DFT results

crystal	symmetry	case	method	remark	result
CoNiGe2	Pmc21	+1.12% shear strain between [100] and [010]	MACE-MPA-0 (machine-learned potential)	-	energy relative to the unstrained structure 0.475 meV per atom; tangential stress 1.007 GPa
hexagonal Gd₂O₃	P3̄m1, no. 164	+1.6% [0001] uniaxial strain	rigid-ion Morse (force field)	-	energy relative to the unstrained structure 0.816 meV per atom; σ_uniaxial (tensile > 0) 1.089 GPa
La₂O₃	P3̄m1, no. 164	-1.2% isotropic strain within the (101̄0) plane	r2SCAN+D4	-	energy relative to the unstrained structure 1.901 meV per atom; average in-plane stress (tensile positive) -1.577 GPa
AgW₆	Fmmm, no. 69	-1.6% isotropic strain within the (100) plane	PBEsol	doubtful	energy relative to the unstrained structure 10.33 meV per atom